Computed values

[PBEsol] AgIn3 (space group P-6m2), (11-20) surface, 4.8 Å film: D(E) averaged from about 0.2 eV below to about 0.2 eV above E_F = 0.473 states/eV per atom